First-principles data

Task: estimate the DFT (r2SCAN) result for Mg on Ga's site next to S on As's site in zinc-blende GaAs (space group F-43m) (charge 0) (remark: such values missed their lab check, which had only other elements; one k-point can split like atoms by about 0.3 eV).
Answer: initial-state Ga 2p core-level binding-energy shift relative to the perfect crystal, averaged over 3 atoms 3.0 Å from the defect center 0.47 eV and initial-state Ga 2p core-level binding-energy shift relative to the perfect crystal, averaged over 2 atoms 4.3 Å from the defect center -0.11 eV

Q: What does DFT (r2SCAN) give for Cl on O's site next to Zn on Ga's site in β-Ga2O3 (space group C2/m) (charge 0, on the O site with 3 Ga at 1.84 to 1.94 Å and the Ga site with 4 O at 1.84 to 1.87 Å) (remark: such values missed their lab check, which had only other elements)?
A: The initial-state Ga 2p core-level binding-energy shift relative to the perfect crystal, averaged over 2 atoms 3.1 Å from the defect center is 0.46 eV and the Ga 2p E_B(defective) − E_B(pristine) in the initial-state picture for an atom 4.2 Å from the defect centre is 0.04 eV.

Task: estimate the DFT (r2SCAN) result for the Ga-Cd pair (Gaᵢ–Cd_Ga) in wurtzite GaN (charge state +2) (remark: such values missed their lab check, which had only other elements).
Answer: Ga 2p E_B(defective) − E_B(pristine) in the initial-state picture for an atom 1.1 Å from the defect centre 1.94 eV, initial-state Ga 2p core-level binding-energy shift relative to the perfect crystal, averaged over 2 atoms 3.0 Å from the defect center 1.33 eV, initial-state Ga 2p core-level binding-energy shift relative to the perfect crystal, averaged over 2 atoms 3.2 Å from the defect center 1.10 eV, initial-state Ga 2p core-level binding-energy shift relative to the perfect crystal, averaged over 2 atoms 3.4 Å from the defect center 0.84 eV and Ga 2p E_B(defective) − E_B(pristine) in the initial-state picture for an atom 3.6 Å from the defect centre 1.10 eV